L12 MnPd$_3$ by DFT-r2SCAN (remark: the magnetic order is undecided) => total magnetic moment per atom 0.0 μB/atom
SmAg2Ge2 (samarium silver germanide) (I4/mmm, tetragonal) by DFT-r2SCAN => density 8.51 g cm⁻³, energy relative to competing phases -1 meV/atom, Fermi-level density of states 0.20 per eV per atom